DFT results

(001) Pd4Ti surface [I4/m], 3.8 Å thick layer by r²SCAN+SOC -> surface energy 1.78 J m-2
ScGe2 (scandium digermanide) [Cmcm], (100) facet, 7.7 Å thick layer by r²SCAN -> surface energy 1.42 J m-2
(010) Nb2AlTiC4 surface [C2/m], 7.7 Å thick layer by r²SCAN+SOC -> surface energy 3.33 J m-2
(010) AlCuPt4Co2 surface [Cm], 5.4 Å thick layer by EAM (force field) -> surface energy 2.42 J m-2
(110) Cu2PdSc8 surface [C2/m], 13.4 Å thick layer by SG4 (remark: doubtful: it includes the strain energy of another functional's geometry) -> surface energy 1.59 J m-2
(10-11) AuRh2Y4 surface [R-3m], 12.4 Å thick layer by BEEF-vdW (remark: doubtful: it includes the strain energy of another functional's geometry) -> surface energy 1.20 J m-2
Zr2TaRh [P4/mmm], (110) surface, 9.3 Å film by PET-OMAD-S (machine-learned potential) -> surface energy 1.70 J m-2
(001) Bi2FeF8 surface [C2/m], 8.8 Å thick layer by CHGNet 0.3.0 (machine-learned potential) -> surface energy 0.21 J m-2